Calculated properties

second intermediate in the aqueous cleavage of the Si-O bond of Si(OH)3-OZr(OH)3 (a cluster model of a silicate of Zr) by HF2⁻, 3 further explicit waters, etchant at 1 mol/L, associative path; at this point: adduct by B3LYP-D4/C-PCM -> Si-O distance (bond to the leaving group) 1.816 Å, Si-F distance (new bond) 1.730 Å, angle between the new bond and the bond to the leaving group 176 degrees
oxidative reaction between the HO2⁻ ion and the Ge–H bond of Ge(GeH3)2(SiH3)–H (model cluster for SiGe) in aqueous medium, one-step oxidation pathway at c_etchant = 1 M, model with 3 additional explicit H₂O by ωB97M-V/SMD//B3LYP-D4 (remark: this method missed its lab check; B3LYP-D4 and ωB97M-V disagree, so the saddle may be misplaced; probably too high, as this functional overestimates saddles with a long O-O bond; ωB97M-V's barriers for Ge and SiGe are far above those from measured etch rates) -> gas-phase electronic part of the Gibbs energy barrier at 25 °C 43.4 kJ/mol, continuum solvation part of the Gibbs energy barrier at 25 °C 39.6 kJ/mol, zero-point part of the Gibbs energy barrier at 25 °C -5.3 kJ/mol, thermal enthalpy part of the Gibbs energy barrier at 25 °C 3.8 kJ/mol, entropic (-TΔS) part of the Gibbs energy barrier at 25 °C 44.7 kJ/mol
gas-phase ion-pair formation e⁻ + TiMe4 → TiMe3⁺ + CH3⁻ + e⁻ by PBE0-D3(BJ)//ωB97X-D3(BJ) (remark: not checked against measurements) -> thermochemical threshold energy at 0 K 9.59 eV
amorphous InGaZnO4, Ga atom (bonded to 5 O; 3.79 Å from the defect) at interstitial H (charge -1; as H on metal; nearest metals Zn at 1.6 Å, In at 2.0 Å, Zn at 2.5 Å, Zn at 2.5 Å and Ga at 3.0 Å) by HSE06 on r2SCAN geometries (remark: such values missed their lab check; a learned potential made the glass; usually not the lowest form at this charge) -> quadrupole coupling C_Q of ⁷¹Ga -29.5 MHz